First-principles data

At the HSE06 level, BeMgCd<sub>2</sub>Te<sub>3</sub>Se (Cm, #8) (remark: doubtful: it includes the strain energy of another functional's geometry) shows a BeMgCd<sub>2</sub>Te<sub>4</sub>–BeMgCd<sub>2</sub>Se<sub>4</sub> mixing energy (P-42m endmembers as reference) of 13.43 meV/atom.